Computed values

With DFT (PBEsol), we obtain for the NaPtInPb (110) surface (space group F-43m, no. 216) (t_film = 7.3 Å) a mean nearest-neighbour distance of 2.908 Å, a z_max − z_min of the slab's atomic positions of 6.972 Å and a closest atom–atom distance of 2.755 Å. With rev-vdW-DF2, we obtain for a sheet of GeSb2SeTe3 (space group R3m) (1 layer) a mean nearest-neighbour distance of 2.947 Å, a height difference Δz between the highest and lowest atoms of 10.87 Å and a lattice parameter a of 4.181 Å.